r2SCAN predicts that tetragonal Mg4GaSn4 (space group I4/mmm, no. 139) has a reflectance at 450 nm of 83 %, a reflectance at 550 nm of 82 %, a reflectance at 633 nm of 82 % and a reflectance at 650 nm of 82 %.
r2SCAN gives tetragonal RhPdBi (space group P4/nmm, no. 129) a reflectance at 450 nm of 54 %, a reflectance at 550 nm of 57 %, a reflectance at 633 nm of 63 % and a reflectance at 650 nm of 65 %.
r2SCAN gives NbS (space group I41md) a reflectance at 450 nm of 50 %, a reflectance at 550 nm of 52 %, a reflectance at 633 nm of 45 % and a reflectance at 650 nm of 44 %.
r2SCAN predicts that tetragonal Sc2IrAu (space group P4/mmm, no. 123) has a reflectance at 450 nm of 32 %, a reflectance at 550 nm of 41 %, a reflectance at 633 nm of 52 % and a reflectance at 650 nm of 54 %.
r2SCAN+rVV10 gives trigonal ordered MoTe0.5SeS0.5 (space group P3m1, no. 156) a reflectance at 450 nm of 46 %, a reflectance at 550 nm of 43 %, a reflectance at 633 nm of 41 % and a reflectance at 650 nm of 42 %.
r2SCAN gives LaCoRuB2 (space group I-4m2) a reflectance at 450 nm of 37 %, a reflectance at 550 nm of 47 %, a reflectance at 633 nm of 48 % and a reflectance at 650 nm of 49 %.
r2SCAN predicts that Sc10Si3Sb3 (space group P-62m) has a reflectance at 450 nm of 41 %, a reflectance at 550 nm of 45 %, a reflectance at 633 nm of 48 % and a reflectance at 650 nm of 48 %.
r2SCAN predicts that orthorhombic LaAuGa3 (space group Cmcm, no. 63) has a reflectance at 450 nm of 54 %, a reflectance at 550 nm of 57 %, a reflectance at 633 nm of 58 % and a reflectance at 650 nm of 58 %.
r2SCAN gives cubic MgMnCu4 (space group F-43m, no. 216) a reflectance at 450 nm of 63 %, a reflectance at 550 nm of 62 %, a reflectance at 633 nm of 71 % and a reflectance at 650 nm of 72 %.
r2SCAN gives orthorhombic Sr3Ag8In3 (space group Immm, no. 71) a reflectance at 450 nm of 69 %, a reflectance at 550 nm of 74 %, a reflectance at 633 nm of 73 % and a reflectance at 650 nm of 74 %.
r2SCAN gives orthorhombic PdAu6Al (space group Amm2, no. 38) a reflectance at 450 nm of 51 %, a reflectance at 550 nm of 59 %, a reflectance at 633 nm of 71 % and a reflectance at 650 nm of 73 %.
r2SCAN gives orthorhombic Sc5HfZr2 (space group Pbam, no. 55) a reflectance at 450 nm of 49 %, a reflectance at 550 nm of 51 %, a reflectance at 633 nm of 55 % and a reflectance at 650 nm of 56 %.
r2SCAN gives tetragonal Fe3Rh2Pd (space group P4/mmm, no. 123) a reflectance at 450 nm of 57 %, a reflectance at 550 nm of 55 %, a reflectance at 633 nm of 56 % and a reflectance at 650 nm of 56 %.
r2SCAN predicts that monoclinic Sc4Ni2InGe4 (space group C2/m, no. 12) has a reflectance at 450 nm of 46 %, a reflectance at 550 nm of 48 %, a reflectance at 633 nm of 50 % and a reflectance at 650 nm of 51 %.
r2SCAN predicts that cubic MgZrPtCu (space group F-43m, no. 216) has a reflectance at 450 nm of 43 %, a reflectance at 550 nm of 45 %, a reflectance at 633 nm of 43 % and a reflectance at 650 nm of 41 %.
r2SCAN gives tetragonal VFe6Sn (space group P4/mmm, no. 123) a reflectance at 450 nm of 57 %, a reflectance at 550 nm of 55 %, a reflectance at 633 nm of 54 % and a reflectance at 650 nm of 54 %.